- SrSn2Sb2As4 (P-3m1), start: HSE06: G0W0 from HSE06 with spin-orbit coupling G0W0 class margin 0.45 eV, E_inv (G0W0, negative for inverted bands) -0.66 eV, lasting inversion energy from one-shot GW -0.45 eV